* (chd)Ir* -> (cyclo[CH2CHCHCHCHCH])Ir* + H* on iridium(100), chd: 1,3-cyclohexadiene: RPBE//rev-vdW-DF2 intrinsic activation energy of the surface step, from the adsorbed reactant 1.09 eV